Calculated properties

## am-SiO₂ with a surface concentration of 4.1 Si-CH₃ moieties per nm², surface Si atom (bonded to 2 O and 2 C; 1.8 Å below the surface's top heavy atom)
PBEsol ΔSCF on r2SCAN+rVV10 geometries results
remark: its lab check passed, but had no case like this; one small patch, and a learned potential made the glass
core-level Si 2p3/2 binding energy (from the vacuum level, calibrated to one measured line): 106.53 eV
core-level Si 2p3/2 binding-energy shift (relative to the substrate's own line): -1.30 eV

## bare CoSi2(111), ending in a Si-Co-Si trilayer, Si atom (in C3H9Si; bonded to 3 C, and to Co of the surface) of reacted SiHMe3 (split into C3H9Si (on Co) and H (on Co and Si)), coverage 0.91 per nm²
RPBE ΔSCF on r2SCAN+rVV10 geometries results
remark: its lab check passed, but had no case like this; other products may be lower
core-level Si 2p3/2 binding energy (from the Fermi level, calibrated to one measured line): 99.27 eV
core-level Si 2p3/2 binding-energy shift (relative to the substrate's own line): -0.22 eV

## bare NiSi(010), in the setting Pnma, whose b is the shortest axis, surface Si atom (bonded to 4 Ni, and to C of the adsorbate; level with the adsorbate-free surface's top heavy atom) beside reacted CF3 (split into CF2 (on Si) and F (on Si)), coverage 0.89 per nm²
PBEsol ΔSCF on r2SCAN+rVV10 geometries results
remark: its lab check passed, but had no case like this; the thin slab distorts; the surface is metastable, as it has a lower form; other products may be lower
core-level Si 2p3/2 binding energy (from the Fermi level, calibrated to one measured line): 99.32 eV
core-level Si 2p3/2 binding-energy shift (relative to the substrate's own line): -0.45 eV

## hydroxylated m-ZrO₂(1̄11) at a bridging OH coverage of 4.5 nm⁻², Si atom (in SiH2; bonded to 2 H, and to 2 O of the surface) of reacted SiH2Cl2 (split into SiH2 (on O) and 2 × Cl (on Zr)), coverage 0.75 per nm²
HSE06 ΔSCF on r2SCAN+rVV10 geometries results
remark: its lab check passed, but had no case like this; other products may be lower
core-level Si 2p3/2 binding energy (from the vacuum level of the adsorbate-free surface, calibrated to one measured line): 106.42 eV